compound	system	theory	remark	log₁₀ of the surface reaction rate constant k (s⁻¹) from the adsorbed state at 25 °C	log₁₀ of the surface reaction rate constant k (s⁻¹) from the adsorbed state at 250 °C	log₁₀ of the surface reaction rate constant k (s⁻¹) from the adsorbed state at 600 °C
non-crystalline Si2N2O with functional groups at areal densities of 1.7 nm⁻² (NH2), 3.4 nm⁻² (OH) and 3.4 nm⁻² (NH)	etch step (*NH)2(*O)Si(OH) + HF(g) + H2O(g) → (*NH)(*O)SiF(OH) + *NH2 + H2O(g) (HF breaking the Si-N back bond, with H2O as the proton's relay), Si site with initial bond lengths Si-O 1.62, 1.66 Å and Si-N 1.70, 1.73 Å, breaking the 1.73 Å bond, 1.18 nm² cell	transition-state theory on r²SCAN+rVV10	this method missed its lab check on barriers; a higher saddle may lie on the way; its edge-sharing tetrahedra may be unusually reactive; one patch of a glass that a learned potential made; one site of one small amorphous model; the surface is metastable, as it has a lower form	-10.3	-1.4	3.3